DFT (r2SCAN) gives Rh6AlAg24GdF48 (P1, No. 1) a heat of formation of -1.67 eV/atom.
DFT (r2SCAN) predicts that CaCu5V2O12 (C2) has a heat of formation of -1.58 eV/atom.
DFT (r2SCAN) gives EuGe26Si26Se (R3m, No. 160) a heat of formation of 0.06 eV/atom.
DFT-PBEsol predicts that Ga5Co2LiK (I4/mcm, No. 140) has a heat of formation of -0.04 eV/atom.
DFT (r2SCAN) predicts that Nb2FeO6 (Pbcn, No. 60) has a heat of formation of -2.58 eV/atom.
r2SCAN+U gives AuCu24Dy4Na3O32 (Im-3, No. 204) a heat of formation of -1.30 eV/atom.
hybrid DFT (HSE06) gives TaHf4ScO12 (P2_12_12, No. 18) a heat of formation of -3.51 eV/atom.
rVV10 gives LiYF4 (I41/a) a heat of formation of -3.93 eV/atom.
r2SCAN+rVV10 predicts that ordered AlAs0.5P0.5 (Pna2_1, No. 33) has a heat of formation of -0.66 eV/atom.
r2SCAN+U gives Fe7ZnSi4O16 (Cm, No. 8) a heat of formation of -2.21 eV/atom.
DFT (r2SCAN) predicts that Mo4V2Ti10N15 (I4/mmm, No. 139) has a heat of formation of -1.49 eV/atom.
DFT (r2SCAN) gives AlZr6N (R-3, No. 148) a heat of formation of -0.59 eV/atom.
DFT (r2SCAN) predicts that Sn2Mn6B (Fm-3m, No. 225) has a heat of formation of -0.08 eV/atom.
r2SCAN+rVV10 predicts that Sc4GeTe4 (C2/m, No. 12) has a heat of formation of -1.34 eV/atom.
DFT (r2SCAN) predicts that Au17Zr36C18S (P-6m2, No. 187) has a heat of formation of -0.79 eV/atom.
r2SCAN+rVV10 predicts that Li4ThBi2Te (R-3m) has a heat of formation of -0.88 eV/atom.
r2SCAN+rVV10 gives Cd9Te7Se2 (P-4m2, No. 115) a heat of formation of -0.52 eV/atom.
r2SCAN+rVV10 predicts that Zn2Ir2Ni6Sr5NaSi2 (P-3m1, No. 164) has a heat of formation of -0.30 eV/atom.
r2SCAN+rVV10 predicts that Li5SbTe (I41md) has a heat of formation of -0.90 eV/atom.
DFT (r2SCAN) predicts that ThAl2SrO6 (P4/mmm, No. 123) has a heat of formation of -3.55 eV/atom.
DFT-PBEsol predicts that Sn2V2TaC2 (P-3m1, No. 164) has a heat of formation of -0.39 eV/atom.
DFT (r2SCAN) gives ZnAl (P-6m2) a heat of formation of 0.08 eV/atom.
DFT (r2SCAN) gives BaZn2N2 (Pnma) a heat of formation of -0.29 eV/atom.
r2SCAN+rVV10 gives MgAg2SiSe3S (Cm, No. 8) a heat of formation of -0.62 eV/atom.